{"formula": "Y8Sc24ON32", "sg": "P1", "case": "no spin", "xc": "r2SCAN", "cell volume per atom [Å³/atom]": 12.2}
{"formula": "ordered MoSe0.5S1.5", "sg": "P3m1", "xc": "G0W0 from r2SCAN", "calculated direct–fundamental quasiparticle gap difference (G₀W₀, electron–hole interaction neglected) [eV]": 0.43}
{"formula": "Y4CoGa12", "sg": "Im-3m", "xc": "revTPSS", "cell volume per atom [Å³/atom]": 17.8}
{"formula": "Mn2Co2GeSi", "sg": "Pmc2_1", "xc": "r2SCAN", "shear modulus [GPa]": 78, "Young's modulus E [GPa]": 203}
{"formula": "Hf3Ni2Si3", "sg": "Cmcm", "case": "(001) face, no spin", "xc": "r2SCAN", "E_surf [J/m²]": 2.28}
{"formula": "ZrAl4C4", "sg": "P-3m1", "case": "neutral carbon-site vacancy", "xc": "r2SCAN", "formation energy of a vacancy of the most electronegative species [eV]": 0.44, "change in net magnetic moment per vacancy [Bohr magnetons]": 0.00}
{"formula": "Fe4Ga2O9", "sg": "Cc", "case": "(20-1) face", "xc": "r2SCAN+U", "E_ads(H) on an anion [eV]": -0.87}
{"formula": "La2NiO4", "sg": "Cmce", "xc": "HSE06", "net magnetization [μB/atom]": 0.00}